Calculated properties

formula & symmetry & case & functional & remark & result \\
\hline
Ti3WAl2C2 & P3m1 & neutral C monovacancy (VC) (next to 6 Ti), 32-atom host supercell & AM05 & - & average DOS within approximately ±0.4 eV of the Fermi level 0.489 states/eV per atom \\
Pb3Sn2S4Se & I4mm & - & OFR2 & doubtful: the k-points may have missed a band edge, or a crossing of bands & computed energy gap between occupied and unoccupied states 0.060 eV \\
BaLaPd2As2 & P-3m1 & neutral Ba monovacancy (VBa), pure-element reservoirs, 24-atom supercell & HSE06 & doubtful: it includes the strain energy of another functional's geometry & ΔE_f 4.43 eV \\
V2Pt9Ag & P4/mmm & - & r2SCAN+rVV10 & - & average DOS within approximately ±0.4 eV of the Fermi level 0.862 states/eV per atom; spin polarization P close to the Fermi level 28.36 %; maximum site-projected spin moment 1.318 μB \\
Mg5ZnN4 & Pmmn & C dopant on a N site (CN) (6-fold site), sublattice concentration 1/16 & r²SCAN & - & net spin magnetization integrated over the cell 1 μB; maximum site-projected spin moment 0.478 μB \\
LaTlSSe & R3m & (11-20) facet, 6.4 Å slab & PBEsol & - & ionisation energy 4.12 eV \\
HgZn4Se2Te3 & R3m & (11-20) facet, 8.5 Å slab & AM05 & - & ionisation energy 5.22 eV \\
Pd2ZnIn & Fm-3m & neutral Pd monovacancy (VPd), pure-element reservoirs, 32-atom supercell & PBEsol & - & ΔE_f 0.98 eV \\